Calculated properties

3C-SiC (space group F-43m), W on C's site, charge +2, W relaxed off the site, no free-carrier scattering | HSE06 (partly with r2SCAN force constants) + T-matrix and Boltzmann transport (remark: the same calculation in r2SCAN missed its lab check on dopants that give free carriers; the defect's scattering is probably a little low; may not be converged in the phonon mesh; from a small supercell, whose images affect the defect strongly) | critical defect concentration for a 10% drop in κL at 300 K 1e+18 cm^-3 | critical defect concentration for a 50% drop in κL at 300 K 2.1e+19 cm^-3